We ran r2SCAN+U on SrYCoO4 [I4mm] and found that its maximum longitudinal piezoelectric stress coefficient is 0.61 C m⁻², its largest longitudinal piezoelectric charge coefficient is 2.5 pC/N, its largest piezoelectric shear constant d is 6.2 pC/N, its absolute value of the hydrostatic piezoelectric charge coefficient is 0.1 pC/N, its longitudinal piezoelectric g constant maximised over direction is 20.7 mV m/N and its highest thickness coupling coefficient k_t² is 0.9 %.
We ran r2SCAN+U and HSE06 on Ni2VO3(PO4) [Cm, No. 8] and found that its maximum longitudinal piezoelectric stress coefficient is 1.42 C m⁻², its largest longitudinal piezoelectric charge coefficient is 8.7 pC/N, its largest piezoelectric shear constant d is 12.1 pC/N, its absolute value of the hydrostatic piezoelectric charge coefficient is 3.2 pC/N, its longitudinal piezoelectric g constant maximised over direction is 65.3 mV m/N and its highest thickness coupling coefficient k_t² is 6.9 %.
When ordered Ga0.25Al0.75N [P-43m, No. 215] is calculated with r²SCAN, the maximum longitudinal piezoelectric stress coefficient is 0.54 C m⁻², the largest longitudinal piezoelectric charge coefficient is 1.4 pC/N, the largest piezoelectric shear constant d is 2.5 pC/N, the absolute value of the hydrostatic piezoelectric charge coefficient is 0.0 pC/N, the longitudinal piezoelectric g constant maximised over direction is 19.1 mV m/N and the highest thickness coupling coefficient k_t² is 0.8 %.
We ran r²SCAN on Cu2ZnSiSe3S [Cm, No. 8] and found that its maximum longitudinal piezoelectric stress coefficient is 0.09 C m⁻², its largest longitudinal piezoelectric charge coefficient is 0.8 pC/N, its largest piezoelectric shear constant d is 1.3 pC/N, its absolute value of the hydrostatic piezoelectric charge coefficient is 0.8 pC/N, its longitudinal piezoelectric g constant maximised over direction is 8.6 mV m/N and its highest thickness coupling coefficient k_t² is 0.1 %.
We ran r²SCAN on Mg2HgS3 [Fdd2, No. 43] and found that its maximum longitudinal piezoelectric stress coefficient is 0.42 C m⁻², its largest longitudinal piezoelectric charge coefficient is 7.5 pC/N, its largest piezoelectric shear constant d is 13.2 pC/N, its absolute value of the hydrostatic piezoelectric charge coefficient is 0.0 pC/N, its longitudinal piezoelectric g constant maximised over direction is 86.0 mV m/N and its highest thickness coupling coefficient k_t² is 2.1 %.
When cubic Mn3B7O13I boracite is calculated with r2SCAN+U and HSE06, the maximum longitudinal piezoelectric stress coefficient is 0.84 C m⁻², the largest longitudinal piezoelectric charge coefficient is 5.6 pC/N, the largest piezoelectric shear constant d is 9.7 pC/N, the absolute value of the hydrostatic piezoelectric charge coefficient is 0.0 pC/N, the longitudinal piezoelectric g constant maximised over direction is 50.1 mV m/N and the highest thickness coupling coefficient k_t² is 2.5 %.
When Tb3CuSiS7 [P63] is calculated with r²SCAN, the maximum longitudinal piezoelectric stress coefficient is 1.35 C m⁻², the largest longitudinal piezoelectric charge coefficient is 24.3 pC/N, the largest piezoelectric shear constant d is 27.7 pC/N, the absolute value of the hydrostatic piezoelectric charge coefficient is 4.6 pC/N, the longitudinal piezoelectric g constant maximised over direction is 129 mV m/N and the highest thickness coupling coefficient k_t² is 10.9 %.
We ran r2SCAN+rVV10 and r2SCAN on MgHg3Te4 [I-42m] and found that its maximum longitudinal piezoelectric stress coefficient is 0.10 C m⁻², its largest longitudinal piezoelectric charge coefficient is 2.7 pC/N, its largest piezoelectric shear constant d is 4.8 pC/N, its absolute value of the hydrostatic piezoelectric charge coefficient is 0.0 pC/N, its longitudinal piezoelectric g constant maximised over direction is 17.5 mV m/N and its highest thickness coupling coefficient k_t² is 0.1 %.
When CdBeS2 [I-42d, No. 122] is calculated with r²SCAN, the maximum longitudinal piezoelectric stress coefficient is 0.20 C m⁻², the largest longitudinal piezoelectric charge coefficient is 2.1 pC/N, the largest piezoelectric shear constant d is 3.8 pC/N, the absolute value of the hydrostatic piezoelectric charge coefficient is 0.0 pC/N, the longitudinal piezoelectric g constant maximised over direction is 26.9 mV m/N and the highest thickness coupling coefficient k_t² is 0.4 %.
We ran r2SCAN+rVV10 and r2SCAN on ZnAl2Te2Se2 [P1, No. 1] and found that its maximum longitudinal piezoelectric stress coefficient is 0.14 C m⁻², its largest longitudinal piezoelectric charge coefficient is 1.7 pC/N, its largest piezoelectric shear constant d is 3.0 pC/N, its absolute value of the hydrostatic piezoelectric charge coefficient is 0.7 pC/N, its longitudinal piezoelectric g constant maximised over direction is 21.6 mV m/N and its highest thickness coupling coefficient k_t² is 0.3 %.
When Cu2ZnGeTeS3 [Cm, No. 8] is calculated with r²SCAN, the maximum longitudinal piezoelectric stress coefficient is 0.08 C m⁻², the largest longitudinal piezoelectric charge coefficient is 1.4 pC/N, the largest piezoelectric shear constant d is 2.5 pC/N, the absolute value of the hydrostatic piezoelectric charge coefficient is 0.4 pC/N, the longitudinal piezoelectric g constant maximised over direction is 12.8 mV m/N and the highest thickness coupling coefficient k_t² is 0.1 %.
When BaCaZnSb2 [Cmc21] is calculated with r2SCAN+rVV10 and r2SCAN, the maximum longitudinal piezoelectric stress coefficient is 0.77 C m⁻², the largest longitudinal piezoelectric charge coefficient is 16.5 pC/N, the largest piezoelectric shear constant d is 23.1 pC/N, the absolute value of the hydrostatic piezoelectric charge coefficient is 3.7 pC/N, the longitudinal piezoelectric g constant maximised over direction is 87.9 mV m/N and the highest thickness coupling coefficient k_t² is 5.4 %.
When Bi2MoO6 [Pca21, No. 29] is calculated with r²SCAN, the maximum longitudinal piezoelectric stress coefficient is 3.63 C m⁻², the largest longitudinal piezoelectric charge coefficient is 45.2 pC/N, the largest piezoelectric shear constant d is 77.5 pC/N, the absolute value of the hydrostatic piezoelectric charge coefficient is 46.9 pC/N, the longitudinal piezoelectric g constant maximised over direction is 96.0 mV m/N and the highest thickness coupling coefficient k_t² is 33.7 %.
When InAlSnF6 [Cm, No. 8] is calculated with r2SCAN+rVV10 and r2SCAN, the maximum longitudinal piezoelectric stress coefficient is 0.48 C m⁻², the largest longitudinal piezoelectric charge coefficient is 21.8 pC/N, the absolute value of the hydrostatic piezoelectric charge coefficient is 20.0 pC/N, the longitudinal piezoelectric g constant maximised over direction is 179 mV m/N, the highest thickness coupling coefficient k_t² is 7.7 % and the maximum thickness-shear electromechanical coupling coefficient k² is 4.2 %.
When chalcopyrite CdGeP2 [I-42d, No. 122] is calculated with r²SCAN, the maximum longitudinal piezoelectric stress coefficient is 0.07 C m⁻², the largest longitudinal piezoelectric charge coefficient is 0.7 pC/N, the largest piezoelectric shear constant d is 2.4 pC/N, the absolute value of the hydrostatic piezoelectric charge coefficient is 0.0 pC/N, the longitudinal piezoelectric g constant maximised over direction is 5.9 mV m/N and the highest thickness coupling coefficient k_t² is 0.0 %.
When ordered In0.25Ga0.75N [Cm, No. 8] is calculated with r²SCAN, the maximum longitudinal piezoelectric stress coefficient is 0.79 C m⁻², the largest longitudinal piezoelectric charge coefficient is 3.3 pC/N, the largest piezoelectric shear constant d is 6.1 pC/N, the absolute value of the hydrostatic piezoelectric charge coefficient is 0.4 pC/N, the longitudinal piezoelectric g constant maximised over direction is 33.2 mV m/N and the highest thickness coupling coefficient k_t² is 1.7 %.
When Dion–Jacobson layered perovskite CsBiNb2O7 is calculated with r²SCAN, the maximum longitudinal piezoelectric stress coefficient is 2.64 C m⁻², the largest longitudinal piezoelectric charge coefficient is 18.8 pC/N, the largest piezoelectric shear constant d is 34.0 pC/N, the absolute value of the hydrostatic piezoelectric charge coefficient is 13.2 pC/N, the longitudinal piezoelectric g constant maximised over direction is 60.3 mV m/N and the highest thickness coupling coefficient k_t² is 14.4 %.
When DyAgTe2 [P-421m, No. 113] is calculated with r2SCAN+rVV10 and r2SCAN, the maximum longitudinal piezoelectric stress coefficient is 0.32 C m⁻², the largest longitudinal piezoelectric charge coefficient is 4.4 pC/N, the largest piezoelectric shear constant d is 15.4 pC/N, the absolute value of the hydrostatic piezoelectric charge coefficient is 0.0 pC/N, the longitudinal piezoelectric g constant maximised over direction is 27.7 mV m/N and the highest thickness coupling coefficient k_t² is 0.7 %.
When Ca5NbN5 [Cm, No. 8] is calculated with r²SCAN, the maximum longitudinal piezoelectric stress coefficient is 0.57 C m⁻², the largest longitudinal piezoelectric charge coefficient is 7.0 pC/N, the largest piezoelectric shear constant d is 10.9 pC/N, the absolute value of the hydrostatic piezoelectric charge coefficient is 1.3 pC/N, the longitudinal piezoelectric g constant maximised over direction is 48.0 mV m/N and the highest thickness coupling coefficient k_t² is 1.6 %.
When BaS3 [P21212, No. 18] is calculated with r2SCAN+rVV10 and r2SCAN, the maximum longitudinal piezoelectric stress coefficient is 0.04 C m⁻², the largest longitudinal piezoelectric charge coefficient is 1.3 pC/N, the largest piezoelectric shear constant d is 3.7 pC/N, the absolute value of the hydrostatic piezoelectric charge coefficient is 0.0 pC/N, the longitudinal piezoelectric g constant maximised over direction is 12.7 mV m/N and the highest thickness coupling coefficient k_t² is 0.0 %.
We ran r²SCAN on HfZrRh2Sb2 [R3m, No. 160] and found that its maximum longitudinal piezoelectric stress coefficient is 0.32 C m⁻², its largest longitudinal piezoelectric charge coefficient is 2.2 pC/N, its largest piezoelectric shear constant d is 3.8 pC/N, its absolute value of the hydrostatic piezoelectric charge coefficient is 0.0 pC/N, its longitudinal piezoelectric g constant maximised over direction is 11.6 mV m/N and its highest thickness coupling coefficient k_t² is 0.2 %.
We ran r2SCAN+rVV10 and r2SCAN on ZnGaAlTe2Se2 [P1, No. 1] and found that its maximum longitudinal piezoelectric stress coefficient is 0.12 C m⁻², its largest longitudinal piezoelectric charge coefficient is 1.7 pC/N, its largest piezoelectric shear constant d is 2.8 pC/N, its absolute value of the hydrostatic piezoelectric charge coefficient is 0.6 pC/N, its longitudinal piezoelectric g constant maximised over direction is 19.6 mV m/N and its highest thickness coupling coefficient k_t² is 0.2 %.
When Zn2FeWO6 [P1, No. 1] is calculated with r2SCAN+U and HSE06, the maximum longitudinal piezoelectric stress coefficient is 1.22 C m⁻², the largest longitudinal piezoelectric charge coefficient is 8.8 pC/N, the largest piezoelectric shear constant d is 14.0 pC/N, the absolute value of the hydrostatic piezoelectric charge coefficient is 1.9 pC/N, the longitudinal piezoelectric g constant maximised over direction is 27.5 mV m/N and the highest thickness coupling coefficient k_t² is 1.9 %.
We ran r2SCAN+U and HSE06 on In2CrVO6 [R3] and found that its maximum longitudinal piezoelectric stress coefficient is 1.52 C m⁻², its largest longitudinal piezoelectric charge coefficient is 10.6 pC/N, its largest piezoelectric shear constant d is 20.6 pC/N, its absolute value of the hydrostatic piezoelectric charge coefficient is 4.5 pC/N, its longitudinal piezoelectric g constant maximised over direction is 73.6 mV m/N and its highest thickness coupling coefficient k_t² is 6.4 %.
When KLiSO4 [P63, No. 173] is calculated with r²SCAN, the maximum longitudinal piezoelectric stress coefficient is 0.21 C m⁻², the largest longitudinal piezoelectric charge coefficient is 3.8 pC/N, the largest piezoelectric shear constant d is 5.7 pC/N, the absolute value of the hydrostatic piezoelectric charge coefficient is 0.9 pC/N, the longitudinal piezoelectric g constant maximised over direction is 79.3 mV m/N and the highest thickness coupling coefficient k_t² is 1.1 %.
When hexagonal YGaO3 [P63cm, No. 185] is calculated with r²SCAN, the maximum longitudinal piezoelectric stress coefficient is 0.09 C m⁻², the largest longitudinal piezoelectric charge coefficient is 0.5 pC/N, the largest piezoelectric shear constant d is 0.6 pC/N, the absolute value of the hydrostatic piezoelectric charge coefficient is 0.0 pC/N, the longitudinal piezoelectric g constant maximised over direction is 5.2 mV m/N and the highest thickness coupling coefficient k_t² is 0.0 %.
When gamma-SeO2 [Pmc21] is calculated with r2SCAN+rVV10 and r2SCAN, the maximum longitudinal piezoelectric stress coefficient is 1.09 C m⁻², the largest longitudinal piezoelectric charge coefficient is 37.0 pC/N, the largest piezoelectric shear constant d is 68.1 pC/N, the absolute value of the hydrostatic piezoelectric charge coefficient is 23.7 pC/N, the longitudinal piezoelectric g constant maximised over direction is 426 mV m/N and the highest thickness coupling coefficient k_t² is 27.8 %.
When BaLaON [Pca21, No. 29] is calculated with r²SCAN, the maximum longitudinal piezoelectric stress coefficient is 2.43 C m⁻², the largest longitudinal piezoelectric charge coefficient is 153 pC/N, the largest piezoelectric shear constant d is 163 pC/N, the absolute value of the hydrostatic piezoelectric charge coefficient is 45.3 pC/N, the longitudinal piezoelectric g constant maximised over direction is 257 mV m/N and the highest thickness coupling coefficient k_t² is 34.8 %.
When ordered Cd0.5Zn0.5S [Pmn21, No. 31] is calculated with r²SCAN, the maximum longitudinal piezoelectric stress coefficient is 0.41 C m⁻², the largest longitudinal piezoelectric charge coefficient is 6.1 pC/N, the largest piezoelectric shear constant d is 9.0 pC/N, the absolute value of the hydrostatic piezoelectric charge coefficient is 0.2 pC/N, the longitudinal piezoelectric g constant maximised over direction is 71.7 mV m/N and the highest thickness coupling coefficient k_t² is 1.8 %.
When langasite-type Ca3Ga3NbSi2O14 is calculated with r²SCAN, the maximum longitudinal piezoelectric stress coefficient is 0.21 C m⁻², the largest longitudinal piezoelectric charge coefficient is 2.6 pC/N, the largest piezoelectric shear constant d is 35.7 pC/N, the absolute value of the hydrostatic piezoelectric charge coefficient is 0.0 pC/N, the longitudinal piezoelectric g constant maximised over direction is 11.9 mV m/N and the highest thickness coupling coefficient k_t² is 0.2 %.
We ran r²SCAN on ordered GaSb0.125As0.875 [F-43m, No. 216] and found that its maximum longitudinal piezoelectric stress coefficient is 0.31 C m⁻², its largest longitudinal piezoelectric charge coefficient is 2.7 pC/N, its largest piezoelectric shear constant d is 4.7 pC/N, its absolute value of the hydrostatic piezoelectric charge coefficient is 0.0 pC/N, its longitudinal piezoelectric g constant maximised over direction is 20.9 mV m/N and its highest thickness coupling coefficient k_t² is 0.5 %.
We ran r2SCAN+rVV10 and r2SCAN on BPS4 [I222, No. 23] and found that its maximum longitudinal piezoelectric stress coefficient is 0.00 C m⁻², its absolute value of the hydrostatic piezoelectric charge coefficient is 0.0 pC/N, its highest thickness coupling coefficient k_t² is 0.0 %, its maximum thickness-shear electromechanical coupling coefficient k² is 0.3 %, its maximum e_31,f of a clamped film is 0.07 C m⁻² and its maximum piezoelectric energy-harvesting figure of merit (FOM) is 0.1 GPa.